Simulation summary

With DFT-r2SCAN, we obtain for Mg2NiSi (magnesium nickel silicide) in P6_3/mmc (remark: metallic, and in good metals electrons carry most of the heat) a B/G of 1.37, a P-wave velocity V_P of 6.76 km s⁻¹, a shear-wave speed c_s of 4.11 km s⁻¹, a mean acoustic wave velocity of 4.54 km s⁻¹, a θ_Debye of 541 K and an amorphous limit of the lattice thermal conductivity of 1.3 W/(m K).